Simulation summary

| compound | space group | functional | result |
|---|---|---|---|
| Sc8As4S3 | C2/m | r²SCAN | Sc 3d orbital occupancy per atom 1.9; centroid of the occupied Sc 3d PDOS (EF = 0) -2.94 eV; As 4s orbital occupancy per atom 1.6; centroid of the occupied As 4s PDOS (EF = 0) -11.55 eV; As 4p orbital occupancy per atom 4.1; centroid of the occupied As 4p PDOS (EF = 0) -3.38 eV |
| La2ZrTe5 | Pnma, #62 | r2SCAN+rVV10 shifted to the HSE06 gap | theoretical absorption edge offset above Eg 0.37 eV; direct absorption edge (α = 10 μm⁻¹) 1.84 eV; linear absorption coefficient (direct transitions, 589 nm) 20 per μm; theoretical maximum power conversion efficiency of a 0.5 μm thick solar cell from direct absorption 21.4 % |